At the r2SCAN level, ZrCo4Sn (F-43m, #216) (elements: metals) shows a lowest formation energy of an AB + BA antisite defect pair of 1.14 eV.
At the r2SCAN level, ScRhGe (Pnma, #62) (elements: metals) shows a lowest formation energy of an AB + BA antisite defect pair of 2.89 eV.
At the r2SCAN level, WPt3 (I4/mmm, #139) (elements: metals) shows a lowest formation energy of an AB + BA antisite defect pair of 0.33 eV.
At the r2SCAN+rVV10 level, CsTbHgSe3 (Cmcm) shows a lowest formation energy of an AB + BA antisite defect pair of 1.95 eV.
At the r2SCAN level, Co2MoAl (Fm-3m, #225) (elements: metals) shows a lowest formation energy of an AB + BA antisite defect pair of 0.20 eV.
At the r2SCAN level, NbGe2 (Pnma, #62) shows a lowest formation energy of an AB + BA antisite defect pair of 2.27 eV.
According to r2SCAN, NiAs-type AlAs has a lowest formation energy of an AB + BA antisite defect pair of 2.95 eV.
At the r2SCAN+rVV10 level, BaGa2Te4 (Cccm, #66) (elements: metals) (remark: another defect is cheaper) shows a lowest formation energy of an AB + BA antisite defect pair of 3.74 eV.
At the r2SCAN level, TaVNiPt5 (P4/mmm, #123) (elements: metals) shows a lowest formation energy of an AB + BA antisite defect pair of -0.41 eV.
According to r2SCAN, Ac2PtSn6 (Cmmm) (elements: metals) (remark: another defect is cheaper) has a lowest formation energy of an AB + BA antisite defect pair of 1.70 eV.
At the r2SCAN level, AgCd2AlS4 (I-42m, #121) shows a lowest formation energy of an AB + BA antisite defect pair of 0.37 eV.
According to r2SCAN, Hf3Al3C (Fd-3m, #227) has a lowest formation energy of an AB + BA antisite defect pair of 2.77 eV.
According to r2SCAN, Hf2InN (P63/mmc) (elements: metals) has a lowest formation energy of an AB + BA antisite defect pair of 3.48 eV.
At the HSE06 level, Mg38GeO40 (P2/m, #10) (elements: metals) shows a lowest formation energy of an AB + BA antisite defect pair of 0.31 eV.
According to r2SCAN, Nb16Co15Ge16 (I-43m, #217) (elements: metals) has a lowest formation energy of an AB + BA antisite defect pair of 4.31 eV.
According to r2SCAN, MnFeSb (F-43m, #216) (elements: metals) has a lowest formation energy of an AB + BA antisite defect pair of 0.47 eV.
At the r2SCAN level, Ge2MoN4 (R3m, #160) shows a lowest formation energy of an AB + BA antisite defect pair of 6.88 eV.
According to r2SCAN, SmMgSi (I4/mmm, #139) (elements: metals) has a lowest formation energy of an AB + BA antisite defect pair of 2.41 eV.
At the r2SCAN+rVV10 level, BaBe2As2 (I4/mmm, #139) (elements: metals) (remark: another defect is cheaper) shows a lowest formation energy of an AB + BA antisite defect pair of 5.07 eV.
According to r2SCAN, Zr3Ge (P42/n, #86) has a lowest formation energy of an AB + BA antisite defect pair of 3.03 eV.
At the r2SCAN level, Sr3SiN3 (R-3, #148) (elements: metals) shows a lowest formation energy of an AB + BA antisite defect pair of 3.32 eV.
At the HSE06+D3 level, Mg5TeSe4 (R3m, #160) (elements: metals) shows a lowest formation energy of an AB + BA antisite defect pair of 7.44 eV.
According to r2SCAN+rVV10, CaAl2As2 (R-3m, #166) (elements: metals) has a lowest formation energy of an AB + BA antisite defect pair of 3.68 eV.
At the r2SCAN level, OsGe (P213) (elements: metals) shows a lowest formation energy of an AB + BA antisite defect pair of 1.77 eV.